Calculated properties

Within r2SCAN, the nickel zirconium sulfide Ni3Zr4S8 (P3m1) is found to have an average volume per atom of 18.1 Å3/atom.
In2SnTe3 (P-3m1) (spin-orbit: if heavy) was studied in Eliashberg theory (on r²SCAN's linear response, with PBEsol's spin-orbit correction), where its r2SCAN superconducting coherence length in the clean limit, including any spin-orbit correction equals 97 nm, its spread of the SC gap Δ(k) over the FS (r2SCAN, incl. any SOC correction) equals 22 % and its r2SCAN λ⟨ω²⟩ with spin-orbit correction where applied equals 73 meV².
the tungsten manganese boride WMn2B4 (Immm) was studied in phonons alone in PBEsol, with the spins held in order, at 300 K, where its resistivity due to electron-phonon scattering at 300 K equals 12.27 μΩ·cm and its electron MFP for e-ph scattering ℓ_e-ph(300 K) equals 15.5 nm.
Within r²SCAN+rVV10, Tb2OBr3 (C2/m) is found to have an aa component of the lattice thermal conductivity tensor at 300 K (BTE with r2SCAN force constants) of 1.05 W m⁻¹ K⁻¹, a κ_lat,b (300 K, BTE, r2SCAN) of 4.60 W m⁻¹ K⁻¹, a lattice thermal conductivity κ_L in the c direction at 300 K from the phonon BTE with the r2SCAN functional of 1.51 W m⁻¹ K⁻¹, a mean free path above which phonons carry half of the heat at 300 K (Boltzmann transport, r²SCAN) of 21.4 nm, an average lattice thermal conductivity κ_L at 300 K without isotope scattering (Boltzmann transport equation, r2SCAN) of 2.67 W m⁻¹ K⁻¹ and a 4ph scattering rate Γ_4ph normalised by the total rate for heat-carrying modes at 300 K (BTE with r2SCAN force constants) of 5.5 %.
the barium hafnium nitride BaHfN2 (P4/nmm) was studied in r2SCAN, where its net spin moment equals 0.00 Bohr magnetons per atom.
Y4Zr3O12 (P-1) was studied in HSE06, where its calculated band-gap energy equals 5.83 eV.
Within r2SCAN, the lanthanum manganese nitride La3MnN5 (I4/mcm) is found to have a largest site-resolved magnetic moment of 0.83 Bohr magnetons, a volume magnetization μ_0M of 0.09 T, an absolute spin polarisation at the Fermi level of 100 % and an energy by which FM order is favored over the best competing order of 25 meV per magnetic atom.
manganese(II) molybdate (I41/a) was studied in r²SCAN+U, where its compression modulus equals 105 GPa.
Within r²SCAN+U, the nickel oxide Ni17O24 (P2/m) is found to have an average volume per atom of 10.0 Å3/atom.
the calcium vanadium oxide CaV2O4 (P-1) was studied in r²SCAN+U, where its net spin moment equals 0.00 Bohr magnetons per atom.
Within phonons alone in PBEsol, with the spins held in order, at 300 K, NaMn2Ge2 (I4/mmm) is found to have a resistivity due to electron-phonon scattering at 300 K of 47.11 μΩ·cm and an electron MFP for e-ph scattering ℓ_e-ph(300 K) of 5.6 nm.
delafossite AgFeO2 (R-3m) (temperature: 300) was studied in Boltzmann equation in r²SCAN+U, where its mean relative phonon linewidth at 300 K (r2SCAN+U) equals 1.7 % and its wave-like tunneling fraction of the lattice thermal conductivity at 300 K from the Boltzmann transport equation with r2SCAN+U equals 0.68 %.